{"compound": "FeCo", "system": "(110)-cut slab, t ≈ 12 Å, outermost Fe atoms replaced with Ti", "method": "r²SCAN", "remark": "doubtful", "net magnetization [μ_B/atom]": 1.59}
{"compound": "hexagonal MnBi (manganese bismuth)", "space_group": "P6₃/mmc", "system": "(101̄0) slab, 11.0 Å thick", "method": "GGA-PBEsol", "net magnetization [μ_B/atom]": 1.73}
{"compound": "Ti3CrN4", "space_group": "C2/m", "system": "(010) surface, 7.4 Å film", "method": "GGA-PBEsol", "net magnetization [μ_B/atom]": 0.19}
{"compound": "L10 MnGa", "space_group": "P4/mmm", "system": "(110) surface, 7.7 Å film", "method": "r²SCAN", "net magnetization [μ_B/atom]": 1.65}
{"compound": "B1 gadolinium mononitride(110) surface", "system": "5.2 Å thick", "method": "GGA-PBEsol", "net magnetization [μ_B/atom]": 3.50}
{"compound": "L10 NiFe", "space_group": "P4/mmm", "system": "(110) surface, 8.7 Å film", "method": "GGA-PBEsol", "net magnetization [μ_B/atom]": 1.69}
{"compound": "VNiSi", "space_group": "F-43m", "method": "GGA-PBEsol", "net magnetization [μ_B/atom]": 0.29}
{"compound": "rhombohedral ReNa₂I₆", "space_group": "R3̄", "system": "atomically thin sheet, 1L", "method": "LDA", "net magnetization [μ_B/atom]": 0.33}
{"compound": "monoclinic MnBa₂O₃", "space_group": "C2/c", "method": "HSE03", "remark": "not the ground state", "net magnetization [μ_B/atom]": 0.83}
{"compound": "orthorhombic VNbRu₂O₈", "space_group": "Immm", "method": "LDA", "net magnetization [μ_B/atom]": 0.07}
{"compound": "tetragonal NiCoFe₂(110) surface", "space_group": "P4/mmm", "system": "4.1 Å thick", "method": "GGA-PBEsol", "remark": "doubtful: the cells may differ in a second way, such as a distortion that only some of them made, so their differences needn't come from the stated change", "net magnetization [μ_B/atom]": 2.04}
{"compound": "TiTaO4", "space_group": "I-4m2", "system": "(100) surface, 7.9 Å film", "method": "GGA-PBEsol", "net magnetization [μ_B/atom]": 0.07}
{"compound": "AlCuCo₂", "system": "(001)-cut slab, slab thickness of about 8 Å, indexed in the ordered cell, Al atoms nearest the surface replaced with In", "method": "WC", "net magnetization [μ_B/atom]": 0.61}
{"compound": "tetragonal Al₂AgCo(110) surface", "space_group": "P4/mmm", "system": "4.0 Å thick", "method": "GGA-PBEsol", "net magnetization [μ_B/atom]": 0.13}
{"compound": "rhombohedral InBiMnTe₄", "space_group": "R3m", "system": "atomically thin sheet, N = 2 layers", "method": "LDA", "net magnetization [μ_B/atom]": 0.69}
{"compound": "rhombohedral FeLa₂ScO₆", "space_group": "R3̄", "method": "GGA-PBE", "remark": "not the ground state", "net magnetization [μ_B/atom]": 0.22}
{"compound": "monoclinic MnCdCl₄", "space_group": "C2/m", "system": "atomically thin sheet, N = 2 layers", "method": "HSE06", "net magnetization [μ_B/atom]": 0.83}
{"compound": "Fe2Co", "space_group": "Fmmm", "system": "(100) surface, 5.6 Å film", "method": "GGA-PBEsol", "net magnetization [μ_B/atom]": 2.38}
{"compound": "monoclinic VTiO₄", "space_group": "P2₁/m", "method": "PBEsol0", "net magnetization [μ_B/atom]": 0.17}
{"compound": "L12-ordered PtFe₃(111) surface", "system": "6.4 Å thick", "method": "r²SCAN", "net magnetization [μ_B/atom]": 2.32}
{"compound": "fct PtCo(110) surface", "system": "9.4 Å thick", "method": "GGA-PBEsol", "net magnetization [μ_B/atom]": 1.15}
{"compound": "orthorhombic CoCr₃S₄Br₄", "space_group": "Amm2", "system": "atomically thin sheet, N = 2 layers", "method": "rev-vdW-DF2", "net magnetization [μ_B/atom]": 0.75}
{"compound": "Co4MnW3P4", "space_group": "Pm", "method": "GGA-PBE", "net magnetization [μ_B/atom]": 0.32}
{"compound": "alpha-iron(110) surface", "system": "5.9 Å thick", "method": "GGA-PBEsol", "net magnetization [μ_B/atom]": 2.52}